cobalt(II) oxide (101̄0) surface (space group P6₃mc, #186), 9.3 Å film; r²SCAN (remark: not the ground state; doubtful); E_vac − EF 5.78 eV; vs measured: CoO (Fm-3m): work function 4.6 eV (photoemission spectroscopy)
Au4 Pt1 (101) surface (space group I4/m, #87), 6.9 Å film; r2SCAN+SOC; E_vac − EF 5.26 eV
BaPdZnSb2 (space group P4/nmm), (110) surface, 7.1 Å film; HSE03+SOC; E_vac − EF 3.86 eV
TaPd3 (space group Pmmn), (001) surface, 14.5 Å film; r²SCAN; E_vac − EF 4.77 eV
Au3 Cu2 (110) surface (space group I4/mmm, #139), 4.0 Å film; BEEF-vdW; E_vac − EF 5.28 eV
C1 Hf3 N2 Nb1 (010) surface (space group Imm2, #44), 9.0 Å film; GGA-PBEsol; E_vac − EF 3.18 eV
Ti2Te2P (space group R-3m), sheet, 1 layer; LDA; E_vac − EF 5.18 eV
Hf3Pd2NiGaAl2, (010) film, about 12 Å thick ({10-10} on the underlying hexagonal axes); r²SCAN; E_vac − EF 4.13 eV
B2 C1 Rh2 Y1 (100) surface (space group I4/mmm, #139), 7.5 Å film; HSE; E_vac − EF 4.29 eV
La1 Mg1 Ru1 (101̄0) surface (space group P6̄2m, #189), 12.5 Å film; GGA-PBEsol; E_vac − EF 2.92 eV
Al4 Si1 (101) surface (space group I4/m, #87), 13.5 Å film; GGA-PBEsol; E_vac − EF 4.19 eV
ZrPd2Al5, (100) film, about 10 Å thick (on the ordered crystal's own axes); WC; E_vac − EF 4.29 eV
Ca1 Ga2 Ni1 (110) surface (space group Cmcm, #63), 3.7 Å film; r2SCAN+SOC; E_vac − EF 3.31 eV
MoAl, (100) film, about 8 Å thick, with Si for the outermost Al; HSE; E_vac − EF 4.17 eV
C2 U1 W1 (001) surface (space group Pnma, #62), 11.0 Å film; r²SCAN; E_vac − EF 4.87 eV
Cr1 Mo1 W1, (100)-oriented film, about 9 Å thick (on the ordered crystal's own axes), with Mn for the outermost Cr; GGA-PBEsol; E_vac − EF 4.09 eV
Cu1 In3 Ir2 Mg3 (101̄0) surface (space group P6̄2m, #189), 6.6 Å film; TM; E_vac − EF 4.07 eV
Pd6BBi2 (space group Fm-3m), (111) surface, 14.5 Å film; GGA-PBEsol; E_vac − EF 4.59 eV
GeSbTe3, As substituting for Ge in a sheet, 25% As; r2SCAN+SOC; E_vac − EF 4.95 eV
Ge1 Ni5 (110) surface (space group Cmme, #67), 4.0 Å film; AM05; E_vac − EF 4.77 eV
Au3 In2 Pd6 Sb1 (001) surface (space group Immm, #71), 12.9 Å film; EV93; E_vac − EF 4.09 eV
Al1 Cu1 La1 Si2 (100) surface (space group I4̄m2, #119), 8.1 Å film; LDA; E_vac − EF 3.95 eV
Cu1 Ge1 Sr1 (110) surface (space group I4₁md, #109), 6.1 Å film; GGA-PBEsol; E_vac − EF 3.43 eV
Al1 In8 (100) surface (space group I4/mmm, #139), 20.3 Å film; LDA; E_vac − EF 3.95 eV
SnTe2 (space group P-3m1), (10-11) surface, 9.3 Å film; optPBE-vdW; E_vac − EF 4.98 eV
Mg1 Sc1 Zn3 (001) surface (space group Cmcm, #63), 8.7 Å film; LDA; E_vac − EF 4.37 eV
Al2 Co1 Ti1 (112̄0) surface (space group R3m, #160), 4.3 Å film; GGA-PBEsol; E_vac − EF 3.95 eV
ThSi2-type uranium disilicide (100) surface, 5.8 Å film; r2SCAN+SOC; E_vac − EF 3.69 eV; vs measured: USi2 (phase not stated): work function 3 eV (thermionic emission)
Ga3 Mg1 Ni4 (101̄0) surface (space group R3̄m, #166), 3.6 Å film; GGA-PBEsol; E_vac − EF 3.99 eV
Pt2 Si2 Ti1 Zr1 (010) surface (space group Pmc2₁, #26), 7.4 Å film; rev-vdW-DF2; E_vac − EF 4.19 eV
Ag2 Cu1 In1 Se4 (100) surface (space group I4̄2m, #121), 7.1 Å film; r²SCAN; E_vac − EF 5.61 eV
Pd4 Sc5 Zn1 (110) surface (space group P4/mmm, #123), 9.2 Å film; HSE; E_vac − EF 3.59 eV